First-principles data

At the r²SCAN (VASP) level, W substituting for Al at the (111) coherent twin boundary in Al (Fm-3m, No. 225) (remark: this method missed its lab check; the reference site may not be converged) shows a change in fault energy per 1% of sites, estimated for a dilute random solid solution of 9.9 mJ/m².
According to r²SCAN, substitutional V on the Pt site at the (111) intrinsic stacking fault in Pt (Fm-3m, No. 225) (remark: this method missed its lab check) has a change in fault energy per 1% of sites, estimated for a dilute random solid solution of -3.9 mJ/m².
At the r²SCAN level, Pd_Cu at the (111) extrinsic stacking fault in Cu (Fm-3m, No. 225) (remark: this method missed its lab check) shows a change in fault energy per 1% of sites, estimated for a dilute random solid solution of 1.0 mJ/m².
At the r²SCAN (VASP) level, Ga_Ru at the (111) intrinsic stacking fault in Ru (Fm-3m, No. 225) (remark: this method missed its lab check; the reference site may not be converged) shows a change in fault energy per 1% of sites, estimated for a dilute random solid solution of 20.2 mJ/m².